Computed values

Within r2SCAN, the (110) surface plane of TiTaRe2 (space group Fm-3m, cubic) is found to have a γ_surf of 3.28 J m-2.